DFT results

Q: What does HISS give for a •Si≡C_3 centre near the polar-face 4H-SiC/SiO2 interface (0.8 Å into the 4H-SiC from interface 1, the Si face, (0001), of 4H-SiC against SiO2, total charge 0, reaction: Si-F + H2O → Si-OH + HF) (remark: one path at one site in one model; the bonds that change differ from those named; not checked against measurements)?
A: The initial-state energy E_IS referenced to the isolated neutral passivated dangling bond and H2O(g) is -0.18 eV, the transition-state energy relative to the isolated neutral passivated site and gas-phase H2O is 2.65 eV and the FS energy vs. lone neutral passivated center and H2O(g) is 0.25 eV.

Q: What does r2SCAN+rVV10 give for a near-interface Ge dangling bond with two O and one Ge back-bonds at GeO2 on Ge(001) (model 2) (1.1 Å into the amorphous GeO2 from interface 1, total charge 0, reaction: Ge-H + H2O → Ge-OH + H2) (remark: one path at one site in one model; an end point may not be fully relaxed; not checked against measurements)?
A: The initial-state energy E_IS referenced to the isolated neutral passivated dangling bond and H2O(g) is -0.40 eV, the transition-state energy relative to the isolated neutral passivated site and gas-phase H2O is 1.20 eV and the FS energy vs. lone neutral passivated center and H2O(g) is -0.07 eV.

Task: estimate the RPBE result for a Ge•(Si₂Ge) dangling bond near the relaxed Si0.5Ge0.5(001)/SiO2 boundary (0.9 Å into the Si0.5Ge0.5 from interface 1, total charge 0, reaction: Ge-H + H2O → Ge-OH + H2) (remark: one path at one site in one model; not checked against measurements).
Answer: initial-state energy E_IS referenced to the isolated neutral passivated dangling bond and H2O(g) 0.20 eV, transition-state energy relative to the isolated neutral passivated site and gas-phase H2O 2.34 eV and FS energy vs. lone neutral passivated center and H2O(g) 1.50 eV